compound  space group  system  method  conduction band minimum below the vacuum level [eV]  measured
Bi3SbS6 (001)  P21/m, #11  S termination above Bi, from the bulk band edges  r2SCAN+rVV10  4.32  -
B1 aluminium nitride (110)  -  a half layer of AlN termination above AlN, from the bulk band edges  r²SCAN  -0.33  AlN (P63mc): electron affinity 1.9 eV
alpha-NaFeO2-type SrHfN2 (10-14)  -  N termination above SrHf, from the bulk band edges  HSE  2.07  -
Cu2GaBS4 (110)  I-4, #82  CuBS2 termination above S, from the bulk band edges  HSE  3.07  -
La3MoO6 (21-34)  R-3, #148  LaO termination above LaO and O, from the bulk band edges  HSE  0.18  -
ZnAlPSe (01-18)  R3m, #160  ZnAlPSe termination above ZnAlPSe, from the bulk band edges  HSE  3.46  -
NiSi64  P-43m  (100) surface, ending in 8 Si over 8 Si, 8 Si, 8 Si, 8 Si, 8 Si and 8 Si, from the bulk band edges  r²SCAN  4.62  -
tetragonal potassium acid fluoride (112)  -  F termination above K2H2F2, from the bulk band edges  HSE  -0.27  -